crystal & functional & remark & density of the dielectric [g cm⁻³] & optical dielectric constant of the insulator \\
\hline
a-B0.5Si0.5N1.17 in contact with SiGe & r2SCAN & a learned potential made the glass; this method failed its lab check & 2.395 & 3.563 \\
a-Si0.8Sr0.2O1.8 in contact with GaN & r2SCAN & a learned potential made the glass & 2.600 & 2.250 \\
a-AlTaO4 in contact with Ge & r2SCAN & a learned potential made the glass; this method failed its lab check & 5.260 & 3.216 \\
a-Ca0.6Hf0.4O1.4 in contact with 4H-SiC & r2SCAN & a learned potential made the glass & 5.374 & 3.384 \\
a-Al0.5Ho0.5O1.29N0.14 in contact with 4H-SiC & r2SCAN & a learned potential made the glass & 6.058 & 3.410 \\
amorphous Ga2Ge2O7 on 4H-SiC & r2SCAN & a learned potential made the glass & 4.064 & 2.834 \\
a-Si0.8Al0.2O1.9 in contact with InGaAs2 & r2SCAN & a learned potential made the glass; this method failed its lab check & 2.261 & 2.173 \\
amorphous Ga0.6Er0.4O1.09N0.27 on 4H-SiC & r2SCAN & a learned potential made the glass & 6.842 & 3.994 \\
a-Zn0.9Hf0.1O0.67N0.29 in contact with GaN & r2SCAN & a learned potential made the glass & 5.742 & 4.845 \\
a-La0.6B0.4O1.5 in contact with monolayer WS2 & r2SCAN & a learned potential made the glass; this method failed its lab check & 5.107 & 3.511 \\
a-Zr0.7Si0.3O2 in contact with 4H-SiC & r2SCAN & a learned potential made the glass & 4.330 & 3.728 \\
a-Hf0.9Tm0.1O1.95 in contact with 4H-SiC & r2SCAN & a learned potential made the glass & 8.942 & 4.026 \\
a-Zr0.6Al0.4O1.31N0.33 in contact with GaN & r2SCAN & a learned potential made the glass & 4.413 & 4.177 \\
a-Y0.8Zn0.2O1.4 in contact with GaN & r2SCAN & a learned potential made the glass & 5.015 & 3.792 \\
a-Ta0.9Ga0.1O2.4 in contact with 4H-SiC & r2SCAN & a learned potential made the glass & 6.617 & 3.832 \\
a-HfTiO4 in contact with InAs & r2SCAN & a learned potential made the glass; this method failed its lab check & 6.182 & 4.397 \\
a-Ta0.8Ba0.2O2.2 in contact with 4H-SiC & r2SCAN & a learned potential made the glass & 6.720 & 3.688 \\
a-Y0.7Ta0.3O1.54N0.17 in contact with GaN & r2SCAN & a learned potential made the glass & 6.083 & 4.112 \\
a-Zr0.7La0.3O1.59N0.18 in contact with 4H-SiC & r2SCAN & a learned potential made the glass & 5.484 & 4.589 \\
a-Lu0.6B0.4O1.5 in contact with GaN & r2SCAN & a learned potential made the glass & 6.995 & 3.133 \\
a-Mg0.7Ta0.3O1.45 in contact with Ge & r2SCAN & a learned potential made the glass; this method failed its lab check & 5.196 & 3.300 \\
amorphous Y0.7Hf0.3O1N0.43 on 4H-SiC & r2SCAN & a learned potential made the glass & 6.128 & 4.595 \\
a-B0.7La0.3O1.5 in contact with monolayer WSe2 & r2SCAN & a learned potential made the glass; this method failed its lab check & 3.626 & 2.807 \\
a-Ta0.9Pr0.1O2.4 in contact with GaN & r2SCAN & a learned potential made the glass & 6.926 & 3.963 \\
amorphous B0.7Hf0.3O1.65 on 4H-SiC & r2SCAN & a learned potential made the glass & 4.032 & 2.615 \\
a-Hf0.6Sc0.4O1.8 in contact with monolayer MoTe2 & r2SCAN & a learned potential made the glass; this method failed its lab check & 7.008 & 4.088 \\
a-Sc0.7B0.3O0.91N0.39 in contact with GaN & r2SCAN & a learned potential made the glass & 3.156 & 4.206 \\
amorphous LuTaO4 on GaN & r2SCAN & a learned potential made the glass & 8.455 & 3.914 \\
amorphous Zn0.7Sc0.3O0.7N0.3 on 4H-SiC & r2SCAN & a learned potential made the glass & 4.718 & 4.816 \\
a-Si0.7Al0.3O1.85 in contact with monolayer MoTe2 & r2SCAN & a learned potential made the glass; this method failed its lab check & 2.286 & 2.199 \\
amorphous Ge0.6Al0.4O1.31N0.33 on 4H-SiC & r2SCAN & a learned potential made the glass & 3.591 & 2.921 \\
a-Tb0.7P0.3O1.1N0.47 in contact with GaN & r2SCAN & a learned potential made the glass & 6.589 & 3.850 \\